Calculated properties

Crystal & Space group & System & Functional & Remark & Result \\
\hline
F-43m phase of AlP with Si-for-P substitution at 6.25% of the P positions (doping level 1.5×10²¹ cm⁻³) & - & without spin-orbit coupling, periodic arrangement of neutral dopant atoms, undoped bulk r2SCAN cell dimensions & TASK on r²SCAN geometries & not checked against measurements; its carriers are neither clearly free nor bound; the valence band edge is ill-defined & computed average in-gap impurity band energy relative to the VBM 0.17 eV; computed bottom of the impurity band in the band gap, measured from the valence band maximum -0.15 eV; computed in-gap impurity band maximum above the valence band edge 0.45 eV; filling fraction of the dopant-induced band in the gap 76 %; Si character of the in-gap impurity band 24 %; weight of the in-gap impurity band on the neighbors of Si 17 % \\
decomposition of WOCl4* to WCl4* + O* over silicon-terminated tetragonal WSi2(112) with preadsorbed chlorine (6.4 atoms/nm²) & - & cell cross-section 1.24 nm^2 & harmonic transition-state theory on optB88-vdW//rev-vdW-DF2 & the same calculation in rev-vdW-DF2 missed its lab check on clean surfaces' barriers; the layer has a lower arrangement that the search missed; the saddle has no imaginary mode on a rigid slab; the surface itself rearranges; the layer rearranges into a higher form than its reference, and a lower one may exist; may include a further rebuilding of the surface; DFT didn't follow the whole path; the saddle is mainly another motion than the bond's breaking; may be too fast, as any rise to the separated fragments isn't counted & log10(reaction probability per collision from the gas) at 300 °C, site blocking by the layer ignored -13.4 \\
amorphous InGaZnO4 with 6.9 OH per nm² & - & loss peak (mostly the O-H stretch of OH bonded to Ga) in the infrared difference spectrum (after less before, reacting groups only, field normal to the surface, 20 cm-1 line width) of the step O-Si(SiCl3)Cl2* + H2O → O-Si(SiCl3)Cl(OH)* + HCl (earlier: Si2Cl6 binds at O-H and loses Cl as HCl; SiCl3 = trichlorosilyl), 1.2 nm² cell & r²SCAN+rVV10 & not checked against measurements; one small patch, and a learned potential made the glass; the product may have lower forms & equivalent single-line IR intensity of the bleach (peak-height basis, per cell) 1.8 km/mol \\
monoclinic gallia & - & Si substituting for Ga next to In substituting for Ga, charge +1, on the Ga site with 6 O at 1.94 to 2.07 Å and the Ga site with 4 O at 1.84 to 1.87 Å, atom: O with 1 Si at 1.64 Å, 1 Ga at 1.88 Å and 1 In at 2.16 Å, 1.6 Å from the defect & r²SCAN & - & O Bader charge q (ground state) -1.48 e; change in O Bader charge relative to the perfect crystal -0.18 e \\
interstitial boron just below the tungsten (110) surface & - & most stable subsurface site at depths of 2.15 to 4.3 Å, 1.8 B per nm² & rev-vdW-DF2 & - & lowest of three vibrational eigenfrequencies with only the B atom free to move 616 cm^-1; wavenumber ν̃ of the second highest of three localised boron vibrations in a static lattice 632 cm^-1; B local vibrational mode (LVM) frequency, highest of three, host frozen 993 cm^-1 \\
OH-terminated 4H-SiC(0001), one OH per outermost Si atom & - & ordered monolayer of the silanetriol C11H26O3Si (O-H* + R-Si(OH)3 → O-Si(OH)2R* + H2O, R = undecyl), coverage 3.49 molecules nm⁻², 2 per surface cell & rev-vdW-DF2 & not checked against measurements; on the hexagonally stacked one of this polytype's two terraces; the silanes aren't cross-linked & per-molecule reaction energy ΔE_r (from the uncoated surface and gaseous reactant, ΔE_r < 0 favorable) -1.28 eV; reaction energy per unit area relative to the uncoated surface and gas-phase molecules (negative = favorable) -4.5 eV/nm² \\
Mg3CdTe4 & P-43m & Pd on Cd's site, an ordered alloy & r²SCAN+rVV10 & this charge state isn't settled & distance between Pd and its nearest neighbor Te in the 0 charge state 2.68 angstrom; Pd dopant offset from the lattice site at q = 0 0.22 angstrom \\
gas-phase reaction Hf(CH3)2Cp2 + Si(OH)3(Si(OH)3) → Hf(Si(OH)3)(CH3)Cp2 + Si(OH)3(CH3) & - & second reactant: a molecular model of an oxygen vacancy, which is an Si-Si bond; surface modeled: silica & ωB97M-V//ωB97X-D3(BJ) & not checked against measurements & H(products) − H(reactants) at 298 K -48.8 kJ/mol; ΔG_rxn (100 °C, 1 bar) -54.4 kJ/mol; ΔG_rxn (200 °C, 1 bar) -55.4 kJ/mol; ΔG_rxn (300 °C, 1 bar) -56.1 kJ/mol; ΔG_rxn (400 °C, 1 bar) -56.8 kJ/mol \\
α-cristobalite SiO2(101) slab bearing 4.9 single silanols (≡Si-OH) per square nanometer of surface & - & band of the symmetric C-H stretch of CH3 bonded to O (one mode per cell) at the reacting site after the step O-H* + SiMe3(OMe) → O-SiMe2(OMe)* + CH4, supercell cross-section 1.6 nm² & r²SCAN+rVV10 & such values missed their lab check in r2SCAN+rVV10; the product may have lower forms & harmonic vibrational frequency 3006 cm^-1; 0→1 transition wavenumber (Morse oscillator estimate) 2876 cm^-1; harmonic band position after H → D exchange 2152 cm^-1 \\
atomic boron adsorbed on rhodium (211) with boron preadsorbed at 11.2 atoms/nm² & - & cell cross-section 1.78 nm^2 & rev-vdW-DF2 & this method missed its lab check on clean surfaces & E_form using BH3 gas and H2 gas as references -1.28 eV \\
AlHI2* dissociating to AlHI* + I* on Al/Cu-terminated η2-CuAl(001) (b < c < a) & - & - & harmonic transition-state theory on r²SCAN+rVV10//rev-vdW-DF2 & the same calculation in rev-vdW-DF2 missed its lab check on barriers & log10 of the forward rate coefficient in s⁻¹ at 200 °C 10.2; log10 of the forward rate coefficient in s⁻¹ at 300 °C 10.7; log10 of the forward rate coefficient in s⁻¹ at 400 °C 11.0; log10 of the reverse rate coefficient in s⁻¹ per surface site at 300 °C, for unit coverages of the reacting species 9.6; log10 of the probability of reaction per surface impingement from the gas at 300 °C 0.0 \\
luzonite Ga3AlAs4 & #215 & Mo substituting for Al, ordered alloy & G0W0@r²SCAN + r²SCAN relaxation energies & less sure for a partly filled d or f shell; not converged with the cell's size; not checked against measurements & (0/-1) thermodynamic transition level above the valence band edge 1.41 eV \\
reaction 1/2 Al(CH3CH(CH2)CH3)3(g) + IrCl(CO)3(g) → Ir(s) + 1/2 Al(CH3CH(CH2)CH3)Cl2(g) + CH3C(CH2)CH3(g) + 3 CO(g) + 1/2 H2(g) & - & - & RPBE//rev-vdW-DF2 & this method missed its lab check, putting depositions too far uphill & ΔE_rxn (electronic) 1.41 eV; thermodynamic driving force as ΔG of reaction at 200 °C, each gas at 1 bar -1.25 eV; thermodynamic driving force as ΔG of reaction at 300 °C, each gas at 1 bar -1.75 eV; thermodynamic driving force as ΔG of reaction at 400 °C, each gas at 1 bar -2.24 eV \\
Cu(111) clean surface & - & reaction NH2* → NH* + H* (ligand's decomposition on a metal; following NH3 → NH2* + H), periodic surface cell, 0.88 nm² & RPBE//r²SCAN+rVV10 & not checked against measurements & reaction energy 0.71 eV; ΔE_rxn, product at the best site found 0.63 eV \\
freestanding corundum-type Al2O3 (α phase, R-3c) nanosheet with (0001) faces and a thickness of 7 cation layers & - & Miller indices for a 4.8 × 4.8 × 13.0 Å cell, 2×2 supercell, unpassivated, 2 Ca_Al + 1 V_O per 78 Å² cell, dopants in the surface cation layer & one-shot HSE06 on r²SCAN+rVV10 orbitals and geometries & not checked against measurements & solution energy (taking up rock-salt CaO and giving off corundum) 0.197 eV per Ca \\
baddeleyite-type hafnium dioxide & - & Si substituting for Hf next to Sc substituting for Hf, charge 0, spin 1/2, about C1 symmetry, nucleus: O with 1 O at 2.10 Å and 3 Hf at 2.10 to 2.16 Å, 2.1 Å from the atom with the most spin & HSE & a lower, rearranged state exists & p-orbital spin population in the atom's PAW sphere 0.391 electrons \\